DFT results

Within HSE06 on r2SCAN geometries, an In atom (neighbours O at 2.05, 2.06, 2.13 and 2.39 Å; H at 1.91 Å; nearest metal Zn at 3.17 Å; 1.86 Å from the defect) at an O vacancy holding one H (charge +1; as H on metal; the missing O was bonded to 3 In and 1 Ga; nearest metals In at 1.9 Å, In at 2.1 Å, Ga at 2.4 Å, In at 2.4 Å and Ga at 3.3 Å) in InGaZnO4 (amorphous) (remark: such values missed their lab check, which had only other elements; a learned potential made the glass; includes a lasting rearrangement of the glass) is found to have a quadrupole coupling constant C_Q of ¹¹⁵In of 290 MHz and an EFG tensor asymmetry of 0.77.